PET-OMAD-S (machine-learned potential) run on ordered Ga0.5Al0.5P0.5Sb0.5 (space group R3m) finished: incompressibility = 60 GPa
PBE+D3(BJ) run on 3R-MoSSe (space group R3m) finished: incompressibility = 60 GPa
MACE-MPA-0 (machine-learned potential) run on Ca2ScNbO6 (space group Pmm2) finished: incompressibility = 83 GPa
PET-MAD-S 1.6 (machine-learned potential) run on WC (space group P63mc) finished: incompressibility = 261 GPa; vs expt.: WC (WC-type (Bh), P-6m2): bulk modulus 384 GPa (given as compressive modulus)